Pt(111) with a single Pt adatom / r2SCAN+rVV10 (remark: the program warned about an electronic state) / nearest Pt neighbor distance at the minimum-energy binding site 2.54 Å / vertical distance above the outermost atom of the clean surface, at the minimum-energy site 1.86 Å / Bader charge in the most favourable adsorption site -0.03 e / adatom local spin magnetic moment, magnitude, by Hirshfeld analysis at the energetically most favourable site 0.00 μB / hcp versus fcc hollow energy difference, hcp minus fcc 0.283 eV
isolated Cu adatom on one Pt layer pseudomorphic with Ir(111) / r2SCAN+rVV10 (remark: the added element's arrangement is assumed) / nearest-neighbor Pt distance at the saddle point of the minimum-barrier hop 2.43 Å / adatom height at the transition state of the easiest hop, relative to the clean surface's outermost atom 1.96 Å / q$_{Bader}$ at the saddle point of the easiest hop 0.36 e / abs(m$_s$) of the adatom from Hirshfeld partitioning, saddle point of the lowest-barrier hop 0.00 μB